the gas-phase dissociative ionization e⁻ + GaMe(NHtBu) → GaMe⁺ + NHtBu + 2 e⁻ was studied in PBE0-D3(BJ)//ωB97X-D3(BJ) (remark: not checked against measurements), where its 0 K thermochemical threshold energy equals 9.58 eV.

the gas-phase dissociative ionization e⁻ + SiH2(NHtBu) → SiH(NHtBu)⁺ + H + 2 e⁻ was studied in ωB97M-V//ωB97X-D3(BJ) (remark: not checked against measurements), where its 0 K thermochemical threshold energy equals 9.99 eV.